Calculated properties

Calculations on C12H12BiBr3N2 [P-1] with r²SCAN+rVV10 yield an elastic constant (C45) of 0.3 GPa, an elastic constant (C46) of 1.5 GPa and an elastic constant (C56) of -1.6 GPa.
With r²SCAN+rVV10, we obtain for C$_7$H$_7$KO$_6$S [P-1, triclinic] an elastic constant (C24) of -1.3 GPa, an elastic constant (C25) of -1.2 GPa, an elastic constant (C26) of 0.9 GPa, an elastic constant (C34) of -3.2 GPa, an elastic constant (C35) of -3.4 GPa and an elastic constant (C36) of 3.0 GPa.
With r2SCAN, we obtain for Ca2 Mg3 Rh2 [C2/m, monoclinic] an elastic constant (C11) of 78.0 GPa, an elastic constant (C12) of 37.0 GPa, an elastic constant (C13) of 34.3 GPa, an elastic constant (C22) of 85.6 GPa, an elastic constant (C23) of 53.1 GPa and an elastic constant (C33) of 89.9 GPa.
With r2SCAN, we obtain for Cu4 Ge2 Sc1 Si2 Y2 [Immm, orthorhombic] an elastic constant (C44) of 79.5 GPa, an elastic constant (C55) of 77.5 GPa and an elastic constant (C66) of 99.0 GPa.
With r2SCAN, we obtain for Fe1 Mn1 N2 [I-42d, tetragonal] an elastic constant (C11) of 219 GPa, an elastic constant (C12) of 144 GPa, an elastic constant (C13) of 137 GPa, an elastic constant (C33) of 211 GPa, an elastic constant (C44) of 74.8 GPa and an elastic constant (C66) of 68.6 GPa.
With r2SCAN, we obtain for Au3 Nb2 Pd4 [C2/m, monoclinic] an elastic constant (C46) of -2.9 GPa.
With r2SCAN, we obtain for Al5 Co1 Mn1 [P4/mmm, tetragonal] an elastic constant (C11) of 217 GPa, an elastic constant (C12) of 39.8 GPa, an elastic constant (C13) of 72.1 GPa, an elastic constant (C33) of 176 GPa, an elastic constant (C44) of 78.7 GPa and an elastic constant (C66) of 64.5 GPa.
With r²SCAN+rVV10, we obtain for C30H22Cl4CuN8O4 [P-1] an elastic constant (C45) of -4.8 GPa, an elastic constant (C46) of 1.5 GPa and an elastic constant (C56) of -2.5 GPa.
With r2SCAN, we obtain for In1 Pt4 Sm1 [F-43m, cubic] an elastic constant (C11) of 229 GPa, an elastic constant (C12) of 147 GPa and an elastic constant (C44) of 71.1 GPa.
With r2SCAN, we obtain for K1 Pt2 S3 [R-3m, rhombohedral] an elastic constant (C11) of 102 GPa, an elastic constant (C12) of 34.6 GPa, an elastic constant (C13) of 17.5 GPa, an elastic constant (C33) of 37.3 GPa, an elastic constant (C44) of 8.0 GPa and an elastic constant (C14) of -1.5 GPa.
Calculations on Cu1 H1 O5 S1 Tl1 [P2$_1$/m, monoclinic] with r²SCAN+rVV10 yield an elastic constant (C46) of -0.2 GPa.
Calculations on Ga3 La4 [R-3, rhombohedral] with r2SCAN yield an elastic constant (C15) of 5.6 GPa.
Calculations on Ba1 Pd1 S3 Zr1 [P2$_1$/m, monoclinic] with r2SCAN yield an elastic constant (C46) of -1.2 GPa.
With r²SCAN+rVV10, we obtain for Ca5Te4Se [Immm] an elastic constant (C11) of 80.4 GPa, an elastic constant (C12) of 15.0 GPa, an elastic constant (C13) of 35.3 GPa, an elastic constant (C22) of 99.5 GPa, an elastic constant (C23) of 15.0 GPa and an elastic constant (C33) of 80.4 GPa.
Calculations on B1 Ru1 W1 [C2/m, monoclinic] with r2SCAN yield an elastic constant (C11) of 483 GPa, an elastic constant (C12) of 269 GPa, an elastic constant (C13) of 303 GPa, an elastic constant (C22) of 550 GPa, an elastic constant (C23) of 211 GPa and an elastic constant (C33) of 450 GPa.
With r2SCAN, we obtain for Al1 La1 Pt4 [Cmmm, orthorhombic] an elastic constant (C44) of 30.0 GPa, an elastic constant (C55) of 101 GPa and an elastic constant (C66) of 43.2 GPa.
With r2SCAN, we obtain for Ba2Mg12Si7 [P-3] an elastic constant (C15) of 3.7 GPa.
With r2SCAN, we obtain for VNi4Al [C2/m] an elastic constant (C46) of -29.9 GPa.
Calculations on Ca2 Ga1 Ni4 Si3 [P-4m2, tetragonal] with r2SCAN yield an elastic constant (C11) of 193 GPa, an elastic constant (C12) of 52.5 GPa, an elastic constant (C13) of 98.2 GPa, an elastic constant (C33) of 164 GPa, an elastic constant (C44) of 62.2 GPa and an elastic constant (C66) of 38.0 GPa.
Calculations on Au1 Ga1 La1 [P-6m2, hexagonal] with r2SCAN yield an elastic constant (C11) of 156 GPa, an elastic constant (C12) of 69.3 GPa, an elastic constant (C13) of 52.5 GPa, an elastic constant (C33) of 88.9 GPa and an elastic constant (C44) of 26.6 GPa.
Calculations on C$_{20}$H$_{17}$ClN$_2$O$_4$ [P1, triclinic] with r²SCAN+rVV10 yield an elastic constant (C44) of 5.4 GPa, an elastic constant (C55) of 7.8 GPa, an elastic constant (C66) of 7.3 GPa, an elastic constant (C14) of -2.1 GPa, an elastic constant (C15) of -3.4 GPa and an elastic constant (C16) of 3.0 GPa.
With r2SCAN, we obtain for Al2 Au4 Sr3 [C2/m, monoclinic] an elastic constant (C11) of 60.3 GPa, an elastic constant (C12) of 45.8 GPa, an elastic constant (C13) of 36.5 GPa, an elastic constant (C22) of 96.1 GPa, an elastic constant (C23) of 35.8 GPa and an elastic constant (C33) of 83.6 GPa.
Calculations on Pt2 Y3 Zn1 [P4/mmm, tetragonal] with r2SCAN yield an elastic constant (C11) of 151 GPa, an elastic constant (C12) of 85.4 GPa, an elastic constant (C13) of 64.2 GPa, an elastic constant (C33) of 141 GPa, an elastic constant (C44) of 39.1 GPa and an elastic constant (C66) of 44.4 GPa.
With r2SCAN, we obtain for As3 P2 S1 Sc6 [C2/m, monoclinic] an elastic constant (C44) of 88.4 GPa, an elastic constant (C55) of 61.4 GPa, an elastic constant (C66) of 58.7 GPa, an elastic constant (C15) of 13.8 GPa, an elastic constant (C25) of -7.7 GPa and an elastic constant (C35) of -6.1 GPa.
With r2SCAN, we obtain for Ba1 In4 [P-1, triclinic] an elastic constant (C11) of 72.5 GPa, an elastic constant (C12) of 32.1 GPa, an elastic constant (C13) of 21.1 GPa, an elastic constant (C22) of 42.7 GPa, an elastic constant (C23) of 24.8 GPa and an elastic constant (C33) of 79.8 GPa.
With r2SCAN, we obtain for Ga1 Ir1 Ti2 [Cmmm, orthorhombic] an elastic constant (C11) of 272 GPa, an elastic constant (C12) of 151 GPa, an elastic constant (C13) of 95.7 GPa, an elastic constant (C22) of 264 GPa, an elastic constant (C23) of 137 GPa and an elastic constant (C33) of 319 GPa.
Calculations on Al1 Au2 In1 Te4 [I-4, tetragonal] with r²SCAN+rVV10 yield an elastic constant (C11) of 70.1 GPa, an elastic constant (C12) of 47.5 GPa, an elastic constant (C13) of 48.2 GPa, an elastic constant (C33) of 68.2 GPa, an elastic constant (C44) of 23.9 GPa and an elastic constant (C66) of 25.2 GPa.
Calculations on Ba2SrBiO5 [Cmc21] with r2SCAN yield an elastic constant (C11) of 127 GPa, an elastic constant (C12) of 65.6 GPa, an elastic constant (C13) of 46.5 GPa, an elastic constant (C22) of 140 GPa, an elastic constant (C23) of 56.4 GPa and an elastic constant (C33) of 73.9 GPa.
With r2SCAN, we obtain for YScNi4 [F-43m] an elastic constant (C11) of 198 GPa, an elastic constant (C12) of 112 GPa and an elastic constant (C44) of 68.0 GPa.
With r2SCAN, we obtain for Au6 Sn1 Sr12 [Im-3, cubic] an elastic constant (C11) of 43.5 GPa, an elastic constant (C12) of 14.5 GPa and an elastic constant (C44) of 6.2 GPa.
Calculations on O6 Pt1 Y2 Zn1 [P2$_1$/c, monoclinic] with r2SCAN yield an elastic constant (C44) of 86.1 GPa, an elastic constant (C55) of 53.7 GPa, an elastic constant (C66) of 71.1 GPa, an elastic constant (C15) of -5.9 GPa, an elastic constant (C25) of -5.9 GPa and an elastic constant (C35) of 14.7 GPa.
Calculations on Zr4C2ON [P2/m] with r2SCAN yield an elastic constant (C46) of 17.8 GPa.